Calculated properties

MgTeSe (Se content 24.4%) (F-43m, cubic), randomly mixed alloy; HSE06; calculated band gap: 3.1 eV
FeMnBaF7 (P21/c, monoclinic), (010) face, outermost layer F, subsurface F; r2SCAN+U; surface energy per unit area: 0.6 J m-2